{"compound": "La4N3HF2", "space_group": "Pm, #6", "method": "HSE06", "remark": "doubtful: it includes the strain energy of another functional's geometry", "mixing energy relative to La4N3F3 and La4N3H3 in the P2/m structure [meV per atom]": -1.312}